Calculated properties

Ge substitutional at the Mo site of freestanding single-layer 2H-MoTe₂ | rev-vdW-DF2 (remark: a lower bound, as the guest's own compounds aren't counted; not checked against measurements) | formation energy when neutral (Mo-rich, with Ge from diamond-structure Ge) 3.05 eV | formation energy when neutral (Te-rich, with Ge from diamond-structure Ge) 2.52 eV
gaseous Sn(OAc), name: (acetato)tin | ωB97M-V//ωB97X-D3(BJ) | change in the cation's energy on relaxing from the neutral's geometry -0.14 eV | change in the anion's energy on relaxing from the neutral's geometry (the anion is rearranged) -0.38 eV
bare Mo(110), O atom (in C4H10AlO; bonded to C and Al, and to 2 Mo of the surface) of reacted AlMe2(OiPr) (split into C4H10AlO (on Mo) and CH3 (on Mo)), coverage 0.89 per nm² | r2SCAN+rVV10 (remark: other products may be lower) | bond length O-C 1.46 Å | bond length O-Al 1.87 Å | shortest bond length O-Mo (to the surface) 2.30 Å | longest bond length O-Mo (to the surface) 2.34 Å | height above the adsorbate-free surface's top heavy atom 2.0 Å
tetragonal polymorph of ZrO₂ (P42/nmc) with 12.5% of its cation sites taken by Y and 12.5% by Ta, zero stress, one Zr₂₄Y₄Ta₄O₆₄ special quasirandom structure (SQS) | HSE06 on r2SCAN+rVV10 geometries (remark: the same calculation in r2SCAN+rVV10 missed its lab check) | energy relative to the polar Pca21 phase -7.0 meV per formula unit
amorphous multicomponent oxide with In, Ga and Zn cations in a mole ratio of 1:1:4, O atom (bonded to 1 In, 1 Ga and 2 Zn; 2.82 Å from the defect) at an O vacancy (charge +2; the missing O was bonded to 1 In, 1 Ga and 1 Zn; nearest metals In at 2.2 Å, Zn at 2.3 Å, Ga at 2.8 Å, Zn at 3.1 Å and Zn at 3.4 Å) | r²SCAN (remark: not checked against measurements; a learned potential made the glass; without the cell's charged background, about 0.2 eV higher per unit of positive charge; with the core hole its sign may differ) | initial-state O 1s binding-energy shift (relative to its element's mean in the defect-free film) 1.02 eV | initial-state O 1s binding-energy shift (relative to the same atom without the defect) 0.32 eV
bare ruthenium(0001), reaction Ru(C6H6)(chd) → C12H13Ru* + H* (by C-H scission; Ru(C6H6)(chd) = (benzene)(1,3-cyclohexadiene)ruthenium) at a full inhibitor layer of aniline (bound by aniline → C6H6N* + ½ H2; 1.9 per nm²), 1.57 nm² supercell, gas pressure 10 Pa | transition-state theory on rev-vdW-DF2//r2SCAN+rVV10 (remark: not checked against measurements; a spectator ligand has slipped on or left its metal; an unconfirmed saddle; the top may be a constrained point on the way into the layer; with estimated vibrations) | Arrhenius activation energy of the reaction from the adsorbed state (250 °C) 0.77 eV | log10 of the rate constant of the reaction from the adsorbed state in s⁻¹ (250 °C) 5.4 | log10 of the reverse rate constant in s⁻¹ (250 °C) 11.9 | log10 of the reaction probability per collision (250 °C) -5.3
H-passivated Ge(001)-(2×1), reaction SiCl2(g) + H* → SiHCl2* (insertion in a surface bond) at a surface Sn atom next to Ge, 2.56 nm² supercell | r2SCAN+rVV10 | Si-Sn distance at the transition state (a bond that the reaction forms) 2.63 Å | Si-H distance at the transition state (a bond that the reaction forms) 1.66 Å | Sn-H distance at the transition state (a bond that the reaction breaks) 2.12 Å | lower bound on the transition state's imaginary frequency 303 cm-1
gas-phase dissociation mmp⁻ → CH3OCH2C(O)CH3 + CH3⁻, parent molecule: 1-methoxy-2-methyl-2-propoxyl radical | ωB97M-V//ωB97X-D3(BJ) (remark: not checked against measurements) | dissociation energy at 0 K 2.11 eV
reaction 8 AlH3(N(CH3)3)(g) + TaI5(g) → Al3Ta(s) + 5 AlH2I(g) + 8 N(CH3)3(g) + 7 H2(g) | ωB97M-V with measured sublimation enthalpies and rev-vdW-DF2's formation energy of the solid (remark: this method missed its lab check) | reaction enthalpy at 298 K 1.56 eV
Mn (single atom) / free-standing pristine 1L GaSe | rev-vdW-DF2 on r2SCAN+rVV10 geometries (remark: not checked against measurements; a trap on the path costs more to leave) | barrier to pass through the sheet from where it lands 0.37 eV
hydrogen-passivated Si₀.₅Ge₀.₅(100)-2×1 surface (one H on each dimer atom), Br atom (bonded to Ge of the surface) of reacted Br2 (split into Br (on Ge) and Br (on Si)), coverage = 0.82/nm2 | HSE06 ΔSCF on r2SCAN+rVV10 geometries (remark: its lab check passed, but had no case like this; one random arrangement of the alloy; other products may be lower) | core-level Br 3d5/2 binding energy (from the vacuum level of the adsorbate-free surface, calibrated to one measured line) 73.52 eV
wurtzite AlN with Sc on 50% of the cation sites, (0001) film at +2% biaxial strain, one quasi-random Al24Sc24N48 cell, single domain | r²SCAN (remark: not checked against measurements) | piezoelectric constant d33,f of a clamped film (along its normal) 41.43 pm/V
exchange reaction MoCl₄(g) + SiH₂Cl₂(g) → MoHCl₃(g) + SiHCl₃(g) | ωB97M-V//ωB97X-D3(BJ) (remark: not checked against measurements) | reaction enthalpy at 298 K 3.3 kJ/mol | Gibbs energy of reaction at 100 °C and 1 bar 0.0 kJ/mol | Gibbs energy of reaction at 200 °C and 1 bar -1.4 kJ/mol | Gibbs energy of reaction at 300 °C and 1 bar -3.0 kJ/mol | Gibbs energy of reaction at 400 °C and 1 bar -4.6 kJ/mol
GaMe3 adsorbed on bare monoclinic HfO2(-111), undissociated, 0.76 molecules/nm² | r2SCAN+rVV10 | net Bader charge on the adsorbate -0.01 e | vacuum level shift on adsorption 0.07 eV
NH₂/NH-terminated amorphous Si₃N₄ (4.3 NH₂/nm², 4.3 NH/nm²), reaction N-H* + Hf(NMe2)4 → N-Hf(NMe2)3* + HNMe2 (Hf(NMe2)4 = tetrakis(dimethylamido)hafnium), surface cell area 1.16 nm² | HSE06-D3(BJ)//r2SCAN+rVV10 (remark: r2SCAN+rVV10 missed its lab check on barriers; crowded by its periodic images; its edge-sharing tetrahedra may be unusually reactive; one patch of a glass that a learned potential made; the adsorbed molecule has a nearly broken bond; the slab has a lower form) | activation barrier (from the adsorbed state) 0.41 eV
vacant O site in amorphous In–Ga oxide (In:Ga = 1:2), simulation cell of 180 atoms, sample ID 4 | HSE06 (relaxed in HSE06) (remark: a learned potential made the glass; not checked against measurements; the RPA puts such levels lower in energy; corrected for the glass's own relaxation) | transition level below conduction band (+2/0, between each charge's most stable site) -0.14 eV
monoclinic HfO₂(010) sandwiched between W(110) electrodes with 5.6 additional O atoms/nm², O atom (bonded to 4 Hf at 2.06 to 2.57 Å; 4.3 Å into the monoclinic HfO2(010) from the electrode's outer plane) in a stack | r²SCAN (remark: one small model of the interface) | Bader charge of O (ground state) -1.36 e | gain of electrons on the atom with a core hole (in the bands within about 1 eV of the Fermi level) 0.00
P-doped silica glass (PSG, atomic P/Si = 1/8, Si₃₂P₄O₇₄ supercell), reaction P=O + H2O → P(OH)-OH of one molecule with one P=O bond, at one 1.45 Å bond picked as typical, with the attacked P bonded to O at 1.45, O at 1.57, O at 1.57 and O at 1.58 Å, and the double bond's O to 1 P, in the product | r2SCAN+rVV10 (remark: the glass is a bond-switching model) | Bader charge of the attacked P 3.78 e | Bader charge of the double bond's O -1.38 e | Bader charge of the molecule's O -1.39 e | Bader charge of the transferred H 0.63 e
amorphous SiO₂ with 4.1 OH per 100 Å² of surface, reaction [C2H3O2]* + Mo(C6H6)2 → [C2H3O2]Mo(C6H6)* + C6H6 at a full inhibitor layer of acetic acid (bound by AcOH + OH* → C2H3O2* + H2O; 3.4 per nm²), less one molecule per cell,, 1.45 nm² supercell, gas pressure 10 Pa | transition-state theory on rev-vdW-DF2//r2SCAN+rVV10 (remark: not checked against measurements; a structure isn't fully relaxed; from a constrained structure, not a true saddle; one patch of a glass that a learned potential made; the slab has a lower form; with estimated vibrations) | log10 of the reaction probability per collision (250 °C) -16.5
Zn(acac)* → Zn* + acac* on the Co(0001) surface, acac: acetylacetonate | harmonic transition-state theory on RPBE//rev-vdW-DF2 (remark: the saddle is mainly another motion than the bond's breaking) | log10 of the forward rate constant in s⁻¹ (200 °C) -3.4 | log10 of the forward rate constant in s⁻¹ (300 °C) -0.8 | log10 of the forward rate constant in s⁻¹ (400 °C) 1.0 | log10 of the backward rate constant in s⁻¹ (300 °C, per site at unit coverages) 8.8
H-terminated Si(100)-(2×1), one H per surface dimer atom, HfCl4 adsorbed on a full inhibitor layer of butylphosphonic acid (bound by BuPO3H2 + H* → PC4H10O3* + H2; 5.1 per nm²), less one molecule per cell,, 1.18 nm² supercell, gas pressure 10 Pa | transition-state theory on HSE06-D3(BJ)//r2SCAN+rVV10 (remark: not checked against measurements; with estimated vibrations) | log10 of the equilibrium fractional coverage by the intact molecule, ignoring reactions (250 °C) -3.3
β-ZrF4(-111), reaction Zr* + 4 F* + NH3(g) → Zr vacancy + ZrF4(NH3)(g) at a top Zr atom (originally bonded to 6 F), 1.80 nm² cell | r2SCAN+rVV10 (remark: not checked against measurements) | overall reaction energy per atom removed 1.69 eV
gas-phase reaction W(NtBu)2Et2 → W(NtBu)2HEt + C2H4 | r2SCAN-D4//PBE0-D3(BJ) (remark: not checked against measurements) | reaction enthalpy at 298 K 122.9 kJ/mol
H + Pd system (two neutral atoms in free space), energies in the center-of-mass system, classical scattering by the repulsive branch of the lowest state identified | scalar-relativistic MP2 (remark: not checked against measurements) | momentum-transfer cross section (at 100 eV) 1.02 Å² | momentum-transfer cross section (at 300 eV) 0.510 Å² | momentum-transfer cross section (at 1000 eV) 0.185 Å² | momentum-transfer cross section (at 3000 eV) 0.0588 Å²